First-principles data

interstitial H near the GeO$_{2}$/Ge(001) interface, depth of 0.8 Å in amorphous GeO$_{2}$ from interface 1, 1 O neighbor(s) in charge state +1, 1 O neighbor(s) in charge state -1 by HISS (remark: one site in one model; shallow levels aren't counted; includes a wider rearrangement of the stack; the H stays a proton, with its electrons on the stack's own atoms) -> stable charge state q for E$_{F}$ = E$_{V}$ (Ge) 1 e, q at E$_{F}$ = E$_{CBM}$ of Ge -1 e
threefold-coordinated Ge atom bonded to two Ge and one O, close to the HfO$_{2}$/Ge(001) interface, 0.3 Å inside the Ge from interface 2, where its bottom (001) surface meets HfO$_{2}$ by HSE06 (remark: one site in one model; shallow levels aren't counted) -> stable charge state q for E$_{F}$ = E$_{V}$ (Ge) 0.00 e, q at E$_{F}$ = E$_{CBM}$ of Ge -1 e
threefold-coordinated Ge atom bonded to two Ge and one O, close to the Al$_{2}$O$_{3}$/Ge(001) interface, in the germanium, 0.8 Å away from interface 1 with Al$_{2}$O$_{3}$, top (001) face by HSE06 (remark: one site in one model; shallow levels aren't counted) -> stable charge state q for E$_{F}$ = E$_{V}$ (Ge) 0.00 e, q at E$_{F}$ = E$_{CBM}$ of Ge -1 e